Calculated properties

1. tetragonal As2 Cd1 (space group I4₁22): an optimally tuned hybrid (PBE-based) optimally tuned αSR 22.4 %, Wannier spread Ω of the orbital used for tuning 4.36 Å²
2. Te2SO7 (space group Pmn21): an optimally tuned hybrid (PBE-based) optimally tuned αSR 23.3 %, Wannier spread Ω of the orbital used for tuning 0.95 Å²
3. triclinic Cs4 S2 Se1 Te3 (space group P1): an optimally tuned hybrid (PBE-based) optimally tuned αSR 34.1 %, Wannier spread Ω of the orbital used for tuning 5.12 Å²
4. hexagonal Cu1 Lu1 O2 (space group P6₃/mmc): an optimally tuned hybrid (PBE-based) optimally tuned αSR 28.6 %, Wannier spread Ω of the orbital used for tuning 1.15 Å²
5. monoclinic Cu1 F7 Ga2 (space group C2/c): an optimally tuned hybrid (PBE-based) optimally tuned αSR 41.2 %, Wannier spread Ω of the orbital used for tuning 1.06 Å²
6. monoclinic La2 O4 (space group C2/m): an optimally tuned hybrid (PBE-based) optimally tuned αSR 32.7 %, Wannier spread Ω of the orbital used for tuning 1.79 Å²
7. monoclinic Cd1 Mg1 P4 Zn2 (space group P2₁): an optimally tuned hybrid (PBE-based) optimally tuned αSR 21.3 %, Wannier spread Ω of the orbital used for tuning 3.78 Å²
8. NaIrSe2 (space group P63/mmc): an optimally tuned hybrid (PBE-based) optimally tuned αSR 12.8 %, Wannier spread Ω of the orbital used for tuning 1.56 Å²
9. orthorhombic Cd1 Cu2 S4 Si1 (space group Pmn2₁): an optimally tuned hybrid (PBE-based) optimally tuned αSR 25.5 %, Wannier spread Ω of the orbital used for tuning 3.96 Å²
10. rhombohedral Br4 Cd1 Hg1 (space group R3̄m): an optimally tuned hybrid (PBE-based) optimally tuned αSR 33.1 %, Wannier spread Ω of the orbital used for tuning 2.94 Å²
11. orthorhombic Ir1 P2 (space group Fdd2): an optimally tuned hybrid (PBE-based) optimally tuned αSR 12.7 %, Wannier spread Ω of the orbital used for tuning 3.84 Å²
12. monoclinic Ga7 N8 Sc1 (space group Cm): an optimally tuned hybrid (PBE-based) optimally tuned αSR 20.8 %, Wannier spread Ω of the orbital used for tuning 1.68 Å²
13. tetragonal As1 Cu1 K1 Na1 S4 (space group I4̄): an optimally tuned hybrid (PBE-based) optimally tuned αSR 23.9 %, Wannier spread Ω of the orbital used for tuning 2.83 Å²
14. orthorhombic Al1 In1 Se3 (space group Cmc2₁): an optimally tuned hybrid (PBE-based) optimally tuned αSR 32.2 %, Wannier spread Ω of the orbital used for tuning 2.79 Å²
15. CdZn4O5 (space group I-4): an optimally tuned hybrid (PBE-based) optimally tuned αSR 25.2 %, Wannier spread Ω of the orbital used for tuning 1.50 Å²
16. tetragonal Ba3 O6 Te1 (space group I4/m): an optimally tuned hybrid (PBE-based) optimally tuned αSR 24.8 %, Wannier spread Ω of the orbital used for tuning 1.67 Å²
17. tetragonal Al1 Cd2 Cu1 Te4 (space group I4̄): an optimally tuned hybrid (PBE-based) optimally tuned αSR 34.7 %, Wannier spread Ω of the orbital used for tuning 3.43 Å²
18. tetragonal Ag4 Mo1 O4 (space group I4̄): an optimally tuned hybrid (PBE-based) optimally tuned αSR 23.5 %, Wannier spread Ω of the orbital used for tuning 4.81 Å²
19. rhombohedral Ba1 O6 Pb1 Sn2 (space group R3): an optimally tuned hybrid (PBE-based) optimally tuned αSR 22.5 %, Wannier spread Ω of the orbital used for tuning 1.17 Å²
20. monoclinic Ba1 H3 Pt1 (space group C2/c): an optimally tuned hybrid (PBE-based) optimally tuned αSR 22.5 %, Wannier spread Ω of the orbital used for tuning 1.71 Å²
21. Cu2ZnBr4 (space group I-42m): an optimally tuned hybrid (PBE-based) optimally tuned αSR 31.4 %, Wannier spread Ω of the orbital used for tuning 2.47 Å²